LDA predicts that the (11-3) face of La2TbAu2As4 [C2/m, No. 12] has a work function of 4.3 eV. r2SCAN gives the (11-20) face of MgRh2Sn2 [P-3m1, No. 164] a work function of 4.3 eV. r2SCAN gives the (11-20) face of LiNi2Sn2 [P-3m1, No. 164] (non-spin-polarized) a work function of 4.2 eV. r2SCAN predicts that the (10-11) surface of YFe3Si2 [P6/mmm] has a work function of 4.2 eV. r2SCAN predicts that the (112) face of HfZrFe2Ru2Si2 [P-4m2, No. 115] (non-spin-polarized) has a work function of 4.1 eV. r2SCAN gives the (001) face of ScCo2B2 [I4/mmm, No. 139] (alternative termination, non-spin-polarized) a work function of 1.8 eV. r2SCAN gives the (013) face of RhPt3Sb4 [P2/m, No. 10] a work function of 4.7 eV. r2SCAN gives the (013) face of ZrWMo [Imma, No. 74] a work function of 3.9 eV. r2SCAN gives the (10-10) face of ScPd3 [P63/mmc, No. 194] a work function of 4.7 eV. r2SCAN predicts that the (112) face of V4Mo3Tc [Pmmm, No. 47] has a work function of 4.2 eV. r2SCAN gives the (321) surface of Zr5AgIn2 [I4/mcm] a work function of 3.9 eV. r2SCAN+rVV10 gives the (211) face of Sc3Ta3Ru8Sn2 [Pm-3m, No. 221] a work function of 4.1 eV. r2SCAN predicts that the (010) face of Mn2AlO6 [Cmmm, No. 65] has a work function of 7.1 eV. r2SCAN gives the (01-12) face of LiPd2Al3 [P-3m1, No. 164] a work function of 4.0 eV. r2SCAN+rVV10 gives the (110) surface of Ti2MoHg [Fm-3m] a work function of 4.6 eV. r2SCAN predicts that the (113) surface of Fe3Pt5Si [P4/mmm] has a work function of 5.0 eV. PBEsol gives the (10-12) face of Zr5Ge3O [P63/mcm, No. 193] a work function of 3.8 eV. r2SCAN gives the (001) face of CsCa3O [P4/nmm, No. 129] a work function of 1.9 eV. r2SCAN predicts that the (0001) surface of Rh3Ge2 [P-3m1] has a work function of 4.7 eV. r2SCAN gives the (331) face of ScMgPt2 [Fm-3m, No. 225] a work function of 4.0 eV. r2SCAN gives the (001) face of Mo2NiRu [Pmmn, No. 59] (non-spin-polarized) a work function of 4.8 eV. PBEsol gives the (11-2) face of Ti2Ir3Ga [C2/m, No. 12] a work function of 4.6 eV. r2SCAN predicts that the (01-15) face of YHfPd6 [R-3m, No. 166] has a work function of 4.2 eV. r2SCAN gives the (110) surface of Pt4Ge [Cmmm] a work function of 5.0 eV.